Calculated properties

FeRhAl₂ (space group P4/mmm) | PBEsol | magnetic moment per atom 0.09 μB per atom
Ca₄MnFeN₄ (space group Cm) | r2SCAN+SOC (remark: not the ground state) | magnetic moment per atom 0.50 μB per atom